Simulation summary

- CaCrF4 (space group I4/mcm, No. 140): HSE06 optical permittivity ε_opt 2.29, index of refraction (n) 1.51, optical birefringence 0.004, normal-incidence reflectance below the band gap 0.042, high-frequency polarizability α∞ 5.57 Å³ per formula unit
- kalsilite KAlSiO4 (space group P31c, No. 159): HSE06 optical permittivity ε_opt 2.31, index of refraction (n) 1.52, optical birefringence 0.003, normal-incidence reflectance below the band gap 0.043, high-frequency polarizability α∞ 7.32 Å³ per formula unit [measured: KAlSiO4 (kaliophilite): refractive index = 1.532 (at 589 nm), size of the birefringence = 0.005 (single crystal, at 589 nm)]
- Cu2Sc2O5 (space group Pna21, No. 33): HSE06 optical permittivity ε_opt 4.34, index of refraction (n) 2.08, optical birefringence 0.091, normal-incidence reflectance below the band gap 0.124, high-frequency polarizability α∞ 12.7 Å³ per formula unit
- low-temperature orthorhombic La2NiO4: HSE06 optical permittivity ε_opt 4.60, index of refraction (n) 2.15, optical birefringence 0.092, normal-incidence reflectance below the band gap 0.133, high-frequency polarizability α∞ 12.4 Å³ per formula unit